First-principles data

compound & symmetry & system & functional & remark & calculated band gap E$_g$ [eV] \\
\hline
Ta$_3$W$_2$Mo$_3$ & #71 & (100) slab, 4.8 Å film & HSE06 & - & 0.00 \\
In$_2$ZrI$_6$ & #148 & two-dimensional structure, 1 layer & HSE06 & - & 2.00 \\
Zr$_3$NbN$_4$ & #166 & (11$\bar{2}$0) slab, 4.8 Å film & PBEsol & - & 0.00 \\
CoPdNi & #12 & (100) slab, 5.3 Å film & HSE06 & - & 0.00 \\
Ba$_4$CuAu$_2$ & #12 & - & r2SCAN+SOC & - & 0.00 \\
FeTi2Si2 & P4/mbm & - & HISS & - & 0.00 \\
KVCl6 & F-43m & (110) surface, 6.8 Å film & LDA & - & 0.84 \\
CaTlI$_3$ & #11 & two-dimensional structure, 2 layers & HSE06 & - & 4.00 \\
Mg3LaY2Ir3 & Amm2 & (010) surface, 12.5 Å film & r2SCAN & - & 0.00 \\
SrRh2Bi2 & P21/m & (100) surface, 9.6 Å film & r2SCAN & - & 0.00 \\
In$_2$BiO$_5$ & #15 & - & HSE06 & doubtful: the cells may differ in a second way, such as a distortion that only some of them made, so their differences needn't come from the stated change & 0.00 \\
PtIn$_2$ & #225 & (311) slab, 3.8 Å film & HSE06 & - & 0.00 \\